DFT results

[DFT (LDA)] CuAuF4 (space group C2/m): electronic density of states near the Fermi level (within about 0.4 eV) = 0.521 states/eV per atom, maximum site-projected spin moment = 0.000 Bohr magnetons